formula & symmetry & system & theory & magnetic moment per atom [Bohr magnetons per atom] \\
\hline
AuCoF$_{6}$ & P-1 & freestanding sheet, 2-layer & HSE12 & 0.50 \\
MnIr2Al3 & P4/mmm & (101) surface, 11.2 Å film & HSE12 & 0.60 \\